First-principles data

When one Cr atom on free-standing pristine monolayer MoS2 in the 1H phase, under 2% biaxial tension (at its landing site) is calculated with r2SCAN+rVV10 (remark: the spin state depends on the k-mesh), the site-projected moment of Cr (Hirshfeld scheme) is 4.25 μ_B and the M_tot is 4 μ_B.